Computed values

1. Pt$_{9}$CrZr$_{2}$ (space group P4/mmm, #123): r2SCAN bulk modulus B 235 GPa
2. MnZnBi$_{2}$O$_{6}$ (space group R3, #146): r2SCAN+U bulk modulus B 116 GPa